Simulation summary

formula; symmetry; case; functional; remark; result
rhombohedral LaAlO3; R-3c; +1% uniaxial strain along [11-20]; DFT-PBEsol; without LO-TO splitting; maximum zone-center phonon frequency (no LO-TO splitting) 748 cm⁻¹
Al3PAs2; P3m1; -1% uniaxial strain along [1-100]; DSH; -; computed direct band gap 3.106 eV
TaMoAs2 (tantalum molybdenum arsenide); Imm2; +1% biaxial strain in the (100) plane; DFT-PBEsol; -; "total EPC strength λ 0.302; electronic MFP λe (T = 300 K) 7.630 nm"
Hf4N (hafnium nitride); Cmmm; -; HSE12s; -; computed band-gap energy 0.00 eV